clean m-HfO2(-111), ligand transfer O* + TiF4 → O-TiF3* + F*, which hands F to a top Hf atom (originally bonded to 6 O), surface area of 1.31 nm² per cell by transition-state theory on HSE06-D3(BJ)//r²SCAN+rVV10 (remark: not checked against measurements; a higher saddle may lie on the way; the barrier may be largely the molecule's release from another site) -> base-10 logarithm of the forward rate constant in s⁻¹ at 150 °C, with the adsorbed state as the initial state 10.5, base-10 logarithm of the forward rate constant in s⁻¹ at 250 °C, with the adsorbed state as the initial state 11.2, base-10 logarithm of the forward rate constant in s⁻¹ at 350 °C, with the adsorbed state as the initial state 11.6
bare Si(001)-2×1 surface, reaction SiH2Cl2(g) → SiHCl2* + H* (dissociative adsorption) at the two atoms of one dimer (bare Ge and bare Ge), A = 2.36 nm² per surface cell by transition-state theory on rev-vdW-DF2//r²SCAN+rVV10 (remark: r2SCAN+rVV10 missed its lab check on barriers) -> base-10 logarithm of the rate constant (s⁻¹) at 800 °C, with the adsorbed state as the initial state 9.1, base-10 logarithm of the rate constant (s⁻¹) at 1000 °C, with the adsorbed state as the initial state 9.5
α-cristobalite SiO2(101) with 4.9 single silanols per nm², reaction O-H* + VOCl3 → O-VOCl2* + HCl (first ligand exchange), 1.63 nm² cell by transition-state theory on ωB97M-V//r²SCAN+rVV10 (remark: r2SCAN+rVV10 missed its lab check on barriers) -> base-10 logarithm of the rate constant (s⁻¹) at 300 °C, with the adsorbed state as the initial state 7.2, base-10 logarithm of the rate constant (s⁻¹) at 400 °C, with the adsorbed state as the initial state 7.9
AlN(10-10) with NH2 on every surface Al and H on every surface N, one per atom, reaction N-AlMe2* + NH3 + NH3 → N-AlMe(NH2)* + CH4 + NH3 (co-reactant's ligand exchange; following N-H* + AlMe3 → N-AlMe2* + CH4; the grafted Al is bonded to one N and one NH2 of the surface), A = 0.93 nm² per surface cell by transition-state theory on HSE06-D3(BJ)//r²SCAN+rVV10 (remark: r2SCAN+rVV10 missed its lab check on barriers; a higher saddle may lie on the way) -> base-10 logarithm of the rate constant (s⁻¹) at 100 °C, with the adsorbed state as the initial state -16.6, base-10 logarithm of the rate constant (s⁻¹) at 200 °C, with the adsorbed state as the initial state -10.8, base-10 logarithm of the rate constant (s⁻¹) at 300 °C, with the adsorbed state as the initial state -7.0, base-10 logarithm of the rate constant (s⁻¹) at 400 °C, with the adsorbed state as the initial state -4.3
otherwise Cl-covered Si(001)-2×1, reaction SiHCl3(g) → SiCl3* + H* (dissociative adsorption) at the two atoms of one dimer (bare Si and bare Si), 2.36 nm² cell by transition-state theory on rev-vdW-DF2//r²SCAN+rVV10 (remark: r2SCAN+rVV10 missed its lab check on barriers) -> log_10 k(800 °C) for barrier crossing by the adsorbed reactant (k in s⁻¹) 8.8, log_10 k(1000 °C) for barrier crossing by the adsorbed reactant (k in s⁻¹) 9.3
clean Rh(111), reaction NMe2* → MeN=CH2* + H* (ligand's decomposition on a metal; following HNMe2 → NMe2* + H), A = 0.99 nm² per surface cell by transition-state theory on rev-vdW-DF2//r²SCAN+rVV10 (remark: its electronic state is in doubt; r2SCAN+rVV10's magnetism here may be an artefact) -> log k (base 10, s⁻¹), 100 °C 8.1, log k (base 10, s⁻¹), 200 °C 9.1, log k (base 10, s⁻¹), 300 °C 9.8, log k (base 10, s⁻¹), 400 °C 10.3
W(110) with 3.5 F per nm² on its terrace, etch step *WO2 + *F → WO2F(g) (the W is an adatom, and takes F from the terrace), 1.13 nm² cell by transition-state theory on RPBE//r²SCAN+rVV10 (remark: not checked against measurements; a higher saddle may lie on the way; the products lie above the transition state) -> base-10 logarithm of the rate constant over the barrier, in s⁻¹, at 25 °C -4.0, base-10 logarithm of the rate constant over the barrier, in s⁻¹, at 250 °C 3.1, base-10 logarithm of the rate constant over the barrier, in s⁻¹, at 600 °C 6.9
Al(111) with a terrace Br coverage of 3.6 nm⁻², etch step *AlBr + *Br → AlBr2(g) (the Al is an adatom, and takes Br from the terrace), surface area of 1.10 nm² per cell by transition-state theory on rev-vdW-DF2//r²SCAN+rVV10 (remark: not checked against measurements; another form of the site takes a further ligand with no barrier; the products lie above the transition state; the saddle may be that of another motion) -> log k (k in s⁻¹) for barrier crossing from the initial state at 25 °C 11.3, log k (k in s⁻¹) for barrier crossing from the initial state at 250 °C 11.7, log k (k in s⁻¹) for barrier crossing from the initial state at 600 °C 11.9
hydroxylated (0001) surface of α-Al2O3 with a bridging OH density of 15.3 nm⁻², reaction O-AlMe2* → O-Al(CH2)* + CH4 (hydrogen transfer between ligands; following O-H* + AlMe3 → O-AlMe2* + CH4; the grafted Al is bonded to one O and one OH of the surface), A = 1.37 nm² per surface cell by transition-state theory on r²SCAN+rVV10 (remark: not checked against measurements; a lower path may exist) -> log k (base 10, s⁻¹), 100 °C -24.5, log k (base 10, s⁻¹), 200 °C -16.6, log k (base 10, s⁻¹), 300 °C -11.4, log k (base 10, s⁻¹), 400 °C -7.8
clean GaSb (110), reaction Be (adatom) + Ga (top layer) → Be (top layer) + Ga (adatom) (an adatom's exchange into the top layer), A = 1.58 nm² per surface cell by transition-state theory on HSE06-D3(BJ)//r²SCAN+rVV10 (remark: not checked against measurements) -> log k (base 10, s⁻¹), 400 °C 11.1, log k (base 10, s⁻¹), 550 °C 11.4, log k (base 10, s⁻¹), 700 °C 11.6
(111) surface of germanium with every outermost atom terminated by a single hydrogen atom, etch step (*Ge)3GeH + H2O(g) + NH3(g) → (*Ge)3Ge(OH) + H2(g) + NH3(g) (H2O replacing H, with NH3 as the proton's relay), simulation cell of 1.25 nm² by transition-state theory on HSE06-D3(BJ)//r²SCAN+rVV10 with a ωB97M-V cluster correction (remark: r2SCAN+rVV10 missed its lab check on barriers) -> log10 of the forward rate constant (s⁻¹) at 25 °C, starting from the adsorbed reactant -16.0, log10 of the forward rate constant (s⁻¹) at 250 °C, starting from the adsorbed reactant -4.7, log10 of the forward rate constant (s⁻¹) at 600 °C, starting from the adsorbed reactant 1.3
β-Si3N4(0001) with 6.0 NH2 and 6.0 NH per nm², etch step (*N)2(*NH)SiF + HCl(g) + NH3(g) → (*N)2SiClF···*NH2 + NH3(g) (HCl adding across the Si-N back bond (to *NH), with NH3 as the proton's relay), 1.50 nm² cell by transition-state theory on HSE06-D3(BJ)//r²SCAN+rVV10 (remark: r2SCAN+rVV10 missed its lab check on barriers; a higher saddle may lie on the way; the saddle covers only a later part of the step) -> log10 of the first-order rate constant (s⁻¹) for crossing the barrier from the path's starting structure at 25 °C -29.6, log10 of the first-order rate constant (s⁻¹) for crossing the barrier from the path's starting structure at 250 °C -11.6, log10 of the first-order rate constant (s⁻¹) for crossing the barrier from the path's starting structure at 600 °C -1.9
Au(111) with a terrace F coverage of 0.9 nm⁻², etch step *AuF2 + *F → AuF3(g) (the Au is an adatom, and takes F from the terrace), surface area of 1.16 nm² per cell by transition-state theory on r²SCAN+rVV10 (remark: not checked against measurements; the products lie above the transition state) -> base-10 logarithm of the rate constant over the barrier, in s⁻¹, at 25 °C -2.8, base-10 logarithm of the rate constant over the barrier, in s⁻¹, at 250 °C 3.7, base-10 logarithm of the rate constant over the barrier, in s⁻¹, at 600 °C 7.1
otherwise hydrogen-covered GaN (0001) face with a single In atom incorporated at the closest equivalent outermost-layer site not directly bonded to the reaction center, reaction NH2* + H* → NH3(g) (recombinative desorption) at two neighbouring top atoms (Ga-NH2 and Ga-H), 3/4 ML H, 1.05 nm² supercell by transition-state theory on ωB97M-V//r²SCAN+rVV10 (remark: r2SCAN+rVV10 missed its lab check on barriers; the products lie above the transition state) -> log k (base 10, s⁻¹), 700 °C 4.2, log k (base 10, s⁻¹), 900 °C 5.6, log k (base 10, s⁻¹), 1100 °C 6.6